DFT results

r2SCAN+U run on monoclinic ferric oxide [#12] finished: density = 4.84 g/cm³, energy above competing phases = 57 meV/atom [experiment: Fe2O3 (hematite, R-3c): density 5.26 g/cm³ (specific gravity)]
DFT (r2SCAN) run on Ra2LuNbO6 [P63mc] finished: density = 8.24 g/cm³, energy above competing phases = 88 meV/atom, cohesive energy = 6.32 eV/atom
rev-vdW-DF2 run on YThTeBr5 [Pm] finished: density = 5.78 g/cm³
DFT (r2SCAN) run on rhombohedral Ca₂Ni₃Al intermetallic [#166] finished: density = 4.81 g/cm³, cohesive energy = 3.86 eV/atom, states at Fermi level = 0.48 per eV per atom
DFT (r2SCAN) run on orthorhombic lanthanum cobalt copper arsenide LaCo₃Cu₂As₃ [#63], spin-unpolarized finished: density = 8.16 g/cm³, cohesive energy = 4.20 eV/atom, states at Fermi level = 0.62 per eV per atom
r2SCAN+rVV10 run on rhombohedral sodium tetrafluoroberyllate [#146] finished: density = 1.82 g/cm³, energy above competing phases = 126 meV/atom, cohesive energy = 4.53 eV/atom [experiment: Na2BeF4 (orthorhombic, Pnma): density 2.47 g/cm³ (298 K)]
DFT (r2SCAN) run on hexagonal potassium calcium lanthanum fluoride KCaLaF₆ [#174] finished: density = 4.29 g/cm³, energy above competing phases = 26 meV/atom, cohesive energy = 5.42 eV/atom
DFT (r2SCAN) run on hexagonal aluminum niobium oxide AlNb₃O₆ [#193] finished: density = 6.11 g/cm³, energy above competing phases = 36 meV/atom, cohesive energy = 6.71 eV/atom